Calculated properties

- single Sn atom adsorbed at a close-packed step of Ir(100): transition-state theory on RPBE with r2SCAN+rVV10's prefactor (remark: the same calculation in r2SCAN+rVV10 missed its lab check on barriers) hop frequency per pathway on the terrace at 25 °C 44 s⁻¹, hop frequency per pathway on the terrace at 100 °C 6400 s⁻¹, hop frequency per pathway on the terrace at 250 °C 1.9e+06 s⁻¹, hop frequency per pathway on the terrace at 400 °C 4.4e+07 s⁻¹
- single Cu adatom at a triangular-microfacet step edge (B step) on the (0001) face of Ti: transition-state theory on PBEsol (remark: the same calculation in r2SCAN+rVV10 missed its lab check on barriers; only a scale, as the barrier is under 3 kT) hop frequency per pathway on the terrace at 25 °C 1.2e+12 s⁻¹, hop frequency per pathway on the terrace at 100 °C 1.3e+12 s⁻¹, hop frequency per pathway on the terrace at 250 °C 1.4e+12 s⁻¹, hop frequency per pathway on the terrace at 400 °C 1.5e+12 s⁻¹
- a single Zr adatom at an A step (with a square microfacet) of Pd(111): transition-state theory on PBEsol (remark: the same calculation in r2SCAN+rVV10 missed its lab check on barriers; the adatom is metastable, as it's lower once it enters or rearranges the surface) hop frequency per pathway on the terrace at 25 °C 6.8e+10 s⁻¹, hop frequency per pathway on the terrace at 100 °C 1.4e+11 s⁻¹
- single Sb adatom at an A step (with a square microfacet) of Au(111): transition-state theory on PBEsol with r2SCAN+rVV10's prefactor (remark: the same calculation in r2SCAN+rVV10 missed its lab check on barriers; only a scale, as the barrier is under 3 kT) hop frequency per pathway on the terrace at 400 °C 1.5e+11 s⁻¹